Calculated properties

Nd$_{4}$OS$_{4}$Cl$_{2}$ (Cmc2$_{1}$); the Bethe-Salpeter equation (on r²SCAN's bands); lowest singlet exciton binding energy from the Bethe–Salpeter equation 0.307 eV; exciton singlet–triplet splitting 144.4 meV; f$_{osc}$ (first bright exciton, optimal polarization) 0.43 per nm³; total oscillator strength f$_{tot}$ of the first bright exciton 0.14 per nm³; energy difference ΔE between the first non-dark singlet state and the lowest singlet state 53 meV; E(first bright exciton) − E(S$_{1}$) 53 meV
CaZrTi$_{2}$O$_{7}$ (P$\bar{1}$); the Bethe-Salpeter equation (on r²SCAN's bands); lowest singlet exciton binding energy from the Bethe–Salpeter equation 0.885 eV; exciton singlet–triplet splitting 105.5 meV; f$_{osc}$ (first bright exciton, optimal polarization) 0.86 per nm³; total oscillator strength f$_{tot}$ of the first bright exciton 0.29 per nm³; energy difference ΔE between the first non-dark singlet state and the lowest singlet state 1 meV; E(first bright exciton) − E(S$_{1}$) 1 meV
NdBiAl$_{2}$O$_{6}$ (Imm2); the Bethe-Salpeter equation (on r²SCAN's bands); lowest singlet exciton binding energy from the Bethe–Salpeter equation 0.270 eV; f$_{osc}$ (first bright exciton, optimal polarization) 5.4 per nm³; total oscillator strength f$_{tot}$ of the first bright exciton 1.80 per nm³; energy difference ΔE between the first non-dark singlet state and the lowest singlet state 0.000 meV; E(first bright exciton) − E(S$_{1}$) 0.000 meV
ordered Sn$_{0.25}$Si$_{0.75}$O$_{2}$ (P3$_{2}$21), gap: G0W0; the Bethe-Salpeter equation (on r²SCAN's bands); lowest singlet exciton binding energy from the Bethe–Salpeter equation 1.518 eV; E(first bright exciton) − E(S$_{1}$) 106 meV; energy difference ΔE between the first non-dark singlet state and the lowest singlet state 0.000 meV; total oscillator strength f$_{tot}$ of the first bright exciton 0.41 per nm³; f$_{osc}$ (first bright exciton, optimal polarization) 1.2 per nm³; exciton singlet–triplet splitting 365.1 meV
ZnTiNb$_{2}$O$_{8}$ (P2); the Bethe-Salpeter equation (on r²SCAN's bands); lowest singlet exciton binding energy from the Bethe–Salpeter equation 0.564 eV; exciton singlet–triplet splitting 18.5 meV; f$_{osc}$ (first bright exciton, optimal polarization) 1.1 per nm³; total oscillator strength f$_{tot}$ of the first bright exciton 0.38 per nm³; energy difference ΔE between the first non-dark singlet state and the lowest singlet state 0.000 meV; E(first bright exciton) − E(S$_{1}$) 146 meV
Ge(SeO$_{3}$)$_{2}$ (P2$_{1}$/c); the Bethe-Salpeter equation (on r²SCAN's bands); lowest singlet exciton binding energy from the Bethe–Salpeter equation 1.059 eV; exciton singlet–triplet splitting 883.8 meV; f$_{osc}$ (first bright exciton, optimal polarization) 6.5 per nm³; total oscillator strength f$_{tot}$ of the first bright exciton 2.15 per nm³; energy difference ΔE between the first non-dark singlet state and the lowest singlet state 0.000 meV; E(first bright exciton) − E(S$_{1}$) 0.000 meV
Cs$_{4}$MgI$_{6}$ (Im$\bar{3}$m); the Bethe-Salpeter equation (on r²SCAN's bands); lowest singlet exciton binding energy from the Bethe–Salpeter equation 0.841 eV; exciton singlet–triplet splitting 207.4 meV; energy difference ΔE between the first non-dark singlet state and the lowest singlet state 0.000 meV
Pb$_{7}$TeBr$_{12}$ (R$\bar{3}$); the Bethe-Salpeter equation (on r²SCAN's bands); lowest singlet exciton binding energy from the Bethe–Salpeter equation 0.259 eV; energy difference ΔE between the first non-dark singlet state and the lowest singlet state 0.000 meV; E(first bright exciton) − E(S$_{1}$) 0.000 meV